Simulation summary

DFT-HSE06 gives V_O near the a-HfO2/a-Al2O3 interface (layer: amorphous HfO2, distance from interface 1: 5.5 Å, bonded atoms: 3 Hf) (remark: one site in one model; a metastable level; not converged with the cell's size; this method missed its lab check) a transition level above valence band of amorphous HfO2 (+1/0) of 4.15 eV, a transition level below conduction band of amorphous HfO2 (+1/0) of 1.40 eV, a transition level above valence band of amorphous Al2O3 (+1/0) of 4.33 eV and a transition level below conduction band of amorphous Al2O3 (+1/0) of 1.11 eV. TASK gives oxygen vacancy with incorporated hydrogen near the interface between amorphous HfO2 and the amorphous SiO2 beneath it (1.5 Å from interface 1 on the amorphous SiO2 side) (remark: one site in one model; the passivant doesn't stay bonded at the defect; its depth differs with its charge; the same calculation in HSE06 missed its lab check) a transition level above valence band of amorphous HfO2 (+3/+1) of 1.59 eV.